Calculated properties

We ran DFT-r2SCAN on Zr5Si3/GaSb(110) and found that its interfacial energy is 0.88 J/m².
When Nb5Te4/Si(100) is calculated with DFT-r2SCAN, the interfacial energy is 0.73 J/m².
We ran DFT-r2SCAN on ZrAl3/β-Ga2O3(-201) and found that its interfacial energy is -2.25 J/m².
When YRh/β-Ga2O3(001) is calculated with DFT-r2SCAN, the interfacial energy is -2.43 J/m².
We ran DFT-r2SCAN on Sr/ZnO(0001) and found that its interfacial energy is -3.68 J/m².
We ran DFT-r2SCAN on Rh3Se8/3C-SiC(110) and found that its interfacial energy is 1.68 J/m².
When HfNi2Ga on AlGaN2(0001) is calculated with DFT-r2SCAN, the interfacial energy is 0.78 J/m².
We ran DFT-r2SCAN on VIr3/InAlAs2(001) and found that its interfacial energy is 1.54 J/m².
We ran DFT-r2SCAN on PtIn2/AlN(000-1) and found that its interfacial energy is 2.12 J/m².
We ran DFT-r2SCAN on LaGe/Si(100) and found that its interfacial energy is 0.28 J/m².
We ran DFT-r2SCAN on NiSi2/diamond(110) and found that its interfacial energy is 3.64 J/m².
We ran DFT-r2SCAN on AuSn/4H-SiC(000-1) and found that its interfacial energy is 1.60 J/m².
We ran DFT-r2SCAN on Be/diamond(110) and found that its interfacial energy is 3.53 J/m².
When Zr5Si3/Si(111), with interfacial Zn is calculated with DFT-r2SCAN, the interfacial energy is 0.95 J/m².
When OsO2/6H-SiC(000-1) is calculated with DFT-r2SCAN, the interfacial energy is -2.94 J/m².
When YNi/β-Ga2O3(100) is calculated with DFT-r2SCAN, the interfacial energy is -3.79 J/m².
We ran DFT-r2SCAN on Au2Pb/ZnTe(110) and found that its interfacial energy is 0.19 J/m².
When ZrAl3/SiGe(100) is calculated with DFT-r2SCAN, the interfacial energy is 0.57 J/m².
We ran DFT-r2SCAN on Pt7Cu/AlN(0001) and found that its interfacial energy is 1.55 J/m².
When Ir/AlN(000-1) is calculated with DFT-r2SCAN, the interfacial energy is 2.67 J/m².
When Zr2Pd/ZnO(0001) is calculated with DFT-r2SCAN, the interfacial energy is -4.09 J/m².
When PdSi on InAs(001) is calculated with DFT-r2SCAN, the interfacial energy is 0.64 J/m².
When CoSi/Si(100), with interfacial Ba is calculated with DFT-r2SCAN, the interfacial energy is 1.41 J/m².
We ran DFT-r2SCAN on Hf2Ga/Si(100) and found that its interfacial energy is 0.14 J/m².